Compound  Space group  System  Method  Remark  Result
Hf3MgN4(31-1)  C2/m  -  r2SCAN  on (31−1), next to Hf and N  dissociative adsorption barrier of gas-phase H2 (r2SCAN) 0.45 eV; r2SCAN H2* dissociation barrier 0.58 eV; energy of the H2 dissociation transition state with the r2SCAN functional 0.45 eV; final-state energy for H2 dissociation onto adjacent sites (r2SCAN) 0.15 eV
TiNbIr2  P4/mmm  (102) surface  RPBE  -  H adsorption energy (RPBE) -0.598 eV
Pd5Si2(111)  C2/c  -  r2SCAN  on (111), next to Pd  r2SCAN H2* dissociation barrier 0.43 eV; final-state energy for H2 dissociation onto adjacent sites (r2SCAN) -0.28 eV; energy of the H2 dissociation transition state with the r2SCAN functional -0.01 eV
MoCoB  Pnma  (112) surface, no spin  r2SCAN  -  work function 4.81 eV
Hf6Co16Ge7  Fm-3m  -  r2SCAN  -  bulk modulus B0 187 GPa
Sb3Te2S2(10-1)  C2/m  -  r2SCAN+rVV10  -  γ_surf 0.14 J/m^2
Sn3Tl3Gd2(112)  Pmmm  -  r2SCAN  on (112), next to Gd, Sn and Tl  final-state energy for H2 dissociation onto adjacent sites (r2SCAN) 0.54 eV
MgVO3  P-1  -  r2SCAN  -  net magnetization 0.00 Bohr magnetons per atom